- intermetallic Y₃NiGa₃Sn₂ [P6̄2m, no. 189], (101̄0) surface plane, 6.2 Å film: DFT (r2SCAN) average nearest-neighbour interatomic distance 2.724 Å, film thickness measured between the outermost atomic centers 4.585 Å, minimum nearest-neighbour distance 2.619 Å
- ordered In₀.₅Al₀.₅Se [C2/c, no. 15], (001) surface plane, 9.8 Å film: DFT (r2SCAN) E_vac − E_CBM 3.53 eV
- lead tin telluride (PbSnTe₂) [R3̄m, no. 166], (112̄0) surface plane, 6.7 Å film: DFT-PBEsol work function Φ 4.27 eV
- zirconium titanium niobium antimonide (ZrTi₃Nb₂Sb₂) [I4mm, no. 107]: N12 volume per atom 18.2 A^3/atom
- yttrium bismuth oxide (Y₂BiO₂) [Fmmm, no. 69]: DFT (r2SCAN) (remark: doubtful) near-Fermi-level density of states (DOS, window half-width ≈ 0.4 eV) 0.135 states/eV per atom
- KO₃Br [R3m, no. 160], (112̄0) surface plane, 11.9 Å film: HSE06@PBE E_vac − E_VBM 7.52 eV
- ZrWN2 [P-6m2]: DFT (r2SCAN) a 3.651 Å, lattice parameter c 4.421 Å
- sodium lithium silver chloride (NaLiAg₄Cl₆) [Cmmm, no. 65]: MS-PBEl calculated band gap E_g 1.73 eV
- hafnium iridium germanide (HfIrGe) [Pnma, no. 62], (100) surface plane, 12.9 Å film: PET-OMAD-S (machine-learned potential) surface energy per unit area 2.03 J/m2
- intermetallic Ba₆Mg₂In [Fmmm, no. 69], (010) surface plane, 14.9 Å film: DFT (r2SCAN) work function Φ 2.41 eV
- scandium indium bismuth oxide (ScIn₃Bi₂O₄) [Amm2, no. 38]: MACE-MPA-0 (machine-learned potential) (remark: doubtful: the cell and its end members may not have kept one structure) mixing enthalpy with respect to I4/mmm Sc₂BiO₂ and I4/mmm In₂BiO₂ 24.72 meV/atom
- Fe2Te [P-3m1]: OFR2 near-Fermi-level density of states (DOS, window half-width ≈ 0.2 eV) 0.903 states/eV per atom, spin polarisation near the Fermi level -23.14 %, max. atomic spin moment m_s 2.516 μB